Simulation summary

compound & case & method & remark & onset of the O K-edge absorption (where the cross-section reaches 0.25 Mb) [eV] & centroid of the O K-edge absorption (over 528 to 548 eV) [eV] & peak energy of the O K-edge absorption (1st of 2 peaks) [eV] & peak energy of the O K-edge absorption (2nd of 2 peaks) [eV] \\
\hline
amorphous Ga-Zn oxide (Ga:Zn = 2:1) & O atom (neighbours Ga at 1.79 Å (which has 4 O), Ga at 1.83 Å (4 O), Zn at 1.96 Å (4 O)), defect-free, quenched sample 4, 1 eV broadening, energy scale calibrated to ZnO's measured peak & r2SCAN with a full core hole & such values missed their lab check; a learned potential made the glass & 532.93 & 538.89 & 536.7 & 542.8 \\